DFT results

m-hafnium oxide, rhodium interstitial, net spin 0 μB at charge +1 and 1 μB at charge 0 / HISS (remark: one charge is never the lowest (negative U); a lower electronic state was found; such barriers missed their lab check, and real ones can be far lower) / electron capture barrier E<sub>b</sub> (classical, CCD, initial charge state q = +1) 0.01 eV / ΔE<sub>b</sub> for e⁻ capture (Marcus), initial charge state +1 0.01 eV
4H-silicon carbide, iridium replacing silicon, on the hexagonal site of Si, net spin 2 μB at charge -1 and 3 μB at charge -2 / DD-r2SCAN (remark: such barriers missed their lab check, and real ones can be far lower) / electron capture barrier E<sub>b</sub> (classical, CCD, initial charge state q = -1) 0.07 eV / ΔE<sub>b</sub> for e⁻ capture (Marcus), initial charge state -1 0.07 eV
beta-Si3N4 (P63/m), Au on Si's site, net spin 0 μB at charge -1 and 1 μB at charge -2, in a metastable form at charge -1 / DD-r2SCAN (remark: a lower electronic state was found; from an extrapolated curve; such barriers missed their lab check, and real ones can be far lower) / classical hole-capture energy barrier from the crossing of the configuration-coordinate curves, initial charge -2 1.95 eV
monoclinic IGZO (P2/m), phosphorus replacing oxygen, with its cations ordered, on the O site with 2 Ga + 2 Zn neighbours at a mean 2.03 Å, net spin 1 μB at charge +2 and 0 μB at charge +1 / DFT-r2SCAN (remark: one charge is never the lowest (negative U); such barriers missed their lab check, and real ones can be far lower) / electron capture barrier E<sub>b</sub> (classical, CCD, initial charge state q = +2) 0.06 eV / ΔE<sub>b</sub> for e⁻ capture (Marcus), initial charge state +2 0.09 eV / classical hole-capture energy barrier from the crossing of the configuration-coordinate curves, initial charge +1 0.04 eV / Marcus barrier for valence-band hole capture by the +1 charge state 0.05 eV
α-quartz SiO2 (P3221), C on O's site next to interstitial H, net spin 0 μB at charge +1 and 1 μB at charge 0 / HISS (remark: such barriers missed their lab check, and real ones can be far lower) / classical hole-capture energy barrier from the crossing of the configuration-coordinate curves, initial charge 0 0.26 eV / Marcus barrier for valence-band hole capture by the 0 charge state 0.21 eV
silicon, substitutional sulfur atom complexed with the nickel interstitial, net spin 1 μB at charge +1 and 0 μB at charge 0, in a metastable form at charge +1 / DFT-r2SCAN (remark: it has rearranged away from the named sites; from an extrapolated curve; such barriers missed their lab check, and real ones can be far lower) / classical hole-capture energy barrier from the crossing of the configuration-coordinate curves, initial charge 0 0.01 eV
gallium nitride, lithium replacing gallium complexed with the hydrogen interstitial, net spin 1 μB at charge 0 and 0 μB at charge -1 / HISS (remark: such barriers missed their lab check, and real ones can be far lower) / electron capture barrier E<sub>b</sub> (classical, CCD, initial charge state q = 0) 1.48 eV / ΔE<sub>b</sub> for e⁻ capture (Marcus), initial charge state 0 1.66 eV / Marcus barrier for valence-band hole capture by the -1 charge state 0.01 eV